DFT results

When the Pt 4f XPS peak of L12 Pt₃Ag (reference: platinum, in space group 225) is calculated with r2SCAN meta-GGA, the binding energy from the Fermi level is 70.92 eV, the binding energy shift is -0.15 eV, the initial state part of the shift is -0.36 eV and the screening part of the shift is 0.21 eV.

When the Ni 2p XPS peak of CsCl-type NiIn (reference: NiAl, in space group 221) is calculated with r2SCAN meta-GGA, the binding energy from the Fermi level is 852.22 eV, the binding energy shift is -0.58 eV, the initial state part of the shift is -0.59 eV and the screening part of the shift is 0.01 eV.

When the Ni 2p core level of B2 MnNi [Pm-3m] (reference: NiAl, in space group 221) is calculated with r2SCAN meta-GGA, the binding energy from the Fermi level is 852.62 eV, the binding energy shift is -0.18 eV, the initial state part of the shift is 0.77 eV and the screening part of the shift is -0.95 eV.

When the Al 2p3/2 XPS peak of B2 RhAl is calculated with HSE06 hybrid DFT, the binding energy from the Fermi level is 73.32 eV.

We ran HSE06 hybrid DFT on the Si 2p3/2 core level of TiGeSi [C2/c] and found that its binding energy from the Fermi level is 99.05 eV.

When the Mg 2p XPS peak of Y₃MgO [Pm3̄m, cubic] (reference: magnesium, in space group 194) is calculated with r2SCAN meta-GGA, the binding energy from the Fermi level is 48.31 eV, the binding energy shift is -1.19 eV, the initial state part of the shift is -1.49 eV and the screening part of the shift is 0.29 eV.

When the Ta 4f XPS peak of Ta₄AlC₂ [Cmcm, orthorhombic] (reference: tantalum, in space group 229) is calculated with r2SCAN meta-GGA, the binding energy from the Fermi level is 22.82 eV, the binding energy shift is 1.22 eV, the initial state part of the shift is 1.08 eV and the screening part of the shift is 0.14 eV.

When the Mn 2p XPS peak of MnGaGe [P4/nmm, tetragonal] (reference: ferromagnetic MnP, in space group 62) is calculated with r2SCAN meta-GGA, the binding energy from the Fermi level is 638.55 eV, the binding energy shift is -0.15 eV, the initial state part of the shift is -0.49 eV and the screening part of the shift is 0.33 eV.

When the Ga 2p XPS peak of CaGa₃Al [I4mm, tetragonal] (reference: gallium, in space group 64) is calculated with r2SCAN meta-GGA, the binding energy from the Fermi level is 1116.44 eV, the binding energy shift is 0.04 eV, the initial state part of the shift is 0.11 eV and the screening part of the shift is -0.07 eV.

We ran r2SCAN meta-GGA on the Mn 2p core level of MAB phase Mn2AlB2 [Cmmm] (reference: ferromagnetic MnP, in space group 62) and found that its binding energy from the Fermi level is 638.46 eV, its binding energy shift is -0.24 eV, its initial state part of the shift is -0.48 eV and its screening part of the shift is 0.24 eV.

When the Mg 2p XPS peak of CaMgRhIn₃ [Pmma, orthorhombic] (reference: magnesium, in space group 194) is calculated with r2SCAN meta-GGA, the binding energy from the Fermi level is 49.13 eV, the binding energy shift is -0.37 eV, the initial state part of the shift is -0.62 eV and the screening part of the shift is 0.25 eV.

We ran r2SCAN meta-GGA on the Ti 2p XPS peak of TiMo₃N₄ [Pm3̄m, cubic] (reference: titanium, in space group 194) and found that its binding energy from the Fermi level is 454.88 eV, its binding energy shift is 1.08 eV, its initial state part of the shift is 1.34 eV and its screening part of the shift is -0.26 eV.

We ran HSE06 hybrid DFT on the Mn 2p3/2 core level of Mn3Al10 [P63/mmc] and found that its binding energy from the Fermi level is 637.25 eV.

When the Ti 2p XPS peak of TiNiIrZn [I4̄m2, tetragonal] (reference: titanium, in space group 194) is calculated with r2SCAN meta-GGA, the binding energy from the Fermi level is 454.31 eV, the binding energy shift is 0.51 eV, the initial state part of the shift is 0.36 eV and the screening part of the shift is 0.15 eV.

When the V 2p core level of CrB-type VB [Cmcm] (reference: vanadium, in space group 229) is calculated with r2SCAN meta-GGA, the binding energy from the Fermi level is 512.88 eV, the binding energy shift is 0.78 eV, the initial state part of the shift is 0.59 eV and the screening part of the shift is 0.18 eV.

We ran r2SCAN meta-GGA on the In 3d XPS peak of Zr₂InN [P6₃/mmc, hexagonal] (reference: indium, in space group 139) and found that its binding energy from the Fermi level is 443.63 eV, its binding energy shift is -0.27 eV, its initial state part of the shift is -0.32 eV and its screening part of the shift is 0.04 eV.